Calculated properties

the reaction NiCl2* → NiCl* + Cl* on Si-terminated NiSi2(111) precovered with 8.7 Cl per nm², 1.15 nm² cell by r²SCAN+rVV10//rev-vdW-DF2 (remark: the same calculation in rev-vdW-DF2 missed its lab check on clean surfaces' barriers; the saddle has no imaginary mode on a rigid slab; the surface itself rearranges; any barrier to entering the layer is left out) => energy of the transition state relative to the gas-phase reactant 0.23 eV
4H-SiC [#186], complex of an aluminum atom occupying a silicon lattice site and a boron atom occupying a carbon lattice site (AlSi–BC), 4H polytype, charge +1, spin 1/2, on the hexagonal site of Si and the quasi-cubic site of C, about Cs symmetry, nucleus: C with 3 Si at 1.86 to 1.89 Å and 1 Al at 1.93 Å, 3.38 Å from the atom with the most spin, mean of 2 alike by r²SCAN on HSE06 geometries (remark: this charge is never the stable one; probably depends on the cell's size; a mean over unlike nuclei or directions) => net spin on the atom (in its Voronoi cell) 0.029 electrons
Cl interstitial defect in a low-density amorphous InGaZnO₄ network (4.75 g cm⁻³), site average by DD-PBE0 + transition-state theory with r²SCAN prefactors (remark: a learned potential made the glass; not checked against measurements; a lower hop is often missed; one hop doesn't show how mobile it is) => log10 of the lowest-barrier hop's rate per second (charge -1, Cl moves to another place, at 100 °C) 0.7, log10 of the lowest-barrier hop's rate per second (charge -1, Cl moves to another place, at 250 °C) 4.0, log10 of the lowest-barrier hop's rate per second (charge -1, Cl moves to another place, at 400 °C) 5.8
SiHCl₃(ads) → SiHCl₂(ads) + Cl(ads) on NbSi₂(101̄2) (Si termination, F precoverage 11.7 nm⁻²), cell cross-section 1.53 nm^2 by optB88-vdW//rev-vdW-DF2 (remark: the same calculation in rev-vdW-DF2 missed its lab check on clean surfaces' barriers; the surface itself rearranges; the layer rearranges into a lower form than its reference; the layer has a lower arrangement that the search missed; the barrier may be too high, as the path starts above the reactants' lowest state; counts from the reactant's rearranged layer; the top may be too high, as its layer is in a higher form than the reactant's; may include a further rebuilding of the surface) => activation barrier from the adsorbed reactant 1.55 eV